First-principles data

[r2SCAN on HSE06 geometries] wurtzite GaN (P63mc), Fe on Ga's site, charge 0, spin 5/2, about C3v symmetry, nucleus: Ga with 4 N at 1.95 Å, 3.18 Å from the atom with the most spin, mean of 3 alike: e²qQ/h for ⁶⁹Ga = 2.38 MHz, net spin within the atom's Voronoi cell = 0.010 electrons
[r2SCAN on HSE06 geometries] O1 Zn1, gallium–vacancy defect pair (GaZn–VZn), charge 0, spin 1/2, about C1 symmetry, nucleus: Ga with 4 O at 1.80 to 1.90 Å, part of the defect, 4.77 Å from the atom with the most spin: e²qQ/h for ⁶⁹Ga = -20.9 MHz, net spin within the atom's Voronoi cell = 0.000 electrons
[PBEsol on HSE06 geometries] Ga1 In1 O4 Zn1 (P2/m), vacancy–vacancy defect pair (VGa–VO), Ga and Zn ordered in rows, charge 0, spin 1/2, on the O site with 2 Ga and 2 Zn at a mean 1.99 Å, about C1 symmetry, nucleus: Ga with 5 O at 1.87 to 2.17 Å, 1.88 Å from the atom with the most spin (remark: the sign means little, as η is near 1): e²qQ/h for ⁶⁹Ga = 7.22 MHz
[PBEsol on HSE06 geometries] monoclinic Ga₂O₃, fluorine–vacancy defect pair (FO–VGa), charge 0, spin 1, on the Ga site with 4 O at a mean 1.84 Å and the O site with 3 Ga at a mean 1.91 Å, about C1 symmetry, nucleus: Ga with 4 O at 1.83 to 1.87 Å, 3.53 Å from the atom with the most spin: e²qQ/h for ⁶⁹Ga = -20.8 MHz, net spin within the atom's Voronoi cell = -0.003 electrons